According to DFT-PBEsol, lithium uranium oxide (Li3UO4) in I4/mmm, tetragonal (+3% strain along [100], no Poisson relaxation) has a lowest zone-center optical phonon frequency (negative if imaginary) of 128.7 cm⁻¹.
At the HLE16 level, YSAt in P21/m (remark: doubtful) shows a direction-averaged hole mass mh (harmonic mean) of 0.829 m_0.